An ordered monolayer of the silanetriol C10H7F17O3Si (O-H* + R-Si(OH)3 → O-Si(OH)2R* + H2O, R = 1H,1H,2H,2H-perfluorodecyl) on hydroxylated α-quartz SiO₂(0001) (9.7 geminal silanols/nm²) (grafting density 2.44 molecules/nm², 1 per simulation cell) was studied in rev-vdW-DF2 (remark: this kind of calculation missed its lab check; such tilts were far too large; the silanes aren't cross-linked), where its chain tilt with respect to the substrate normal equals 56 degrees.
Within LAK on r2SCAN geometries, an In atom (neighbours O at 2.11, 2.15, 2.18, 2.29 and 2.55 Å; nearest metal In at 2.83 Å; 4.73 Å from the defect) with the most spin in its sphere at an O vacancy holding one H (charge 0; as H on metal; the missing O was bonded to 1 In, 1 Ga and 1 Zn; nearest metals Zn at 1.4 Å, Ga at 2.0 Å, In at 3.0 Å, In at 3.2 Å and Ga at 3.3 Å) in a-InGaZnO₄ (cooling rate 270 K/ps) (remark: not checked against measurements; a learned potential made the glass; it may ionize in a larger cell; the isotropic part lacks core polarization; this form is never the stable one in HSE06) is found to have a ¹¹⁵In hyperfine tensor average (A_xx + A_yy + A_zz)/3 of 3195 MHz, a principal value of A(¹¹⁵In) with the smallest magnitude of 3112 MHz, a principal hyperfine parameter A_ii of ¹¹⁵In (second largest in magnitude) of 3116 MHz and an A_max(¹¹⁵In) (hyperfine principal value of largest magnitude) of 3356 MHz.